DFT results

| formula | system | method | intrinsic atomic orbital charge on Ga [e] | mean intrinsic atomic orbital charge per oxalate ligand [e] |
|---|---|---|---|---|
| aqueous [Ga(C2O4)3]³⁻ | octahedral, singlet, ligand bound by 6 carboxyl O; ligand, in any protonation state: oxalate | ωB97M-V/SMD//B3LYP-D4 with no outer waters | 1.29 | -1.43 |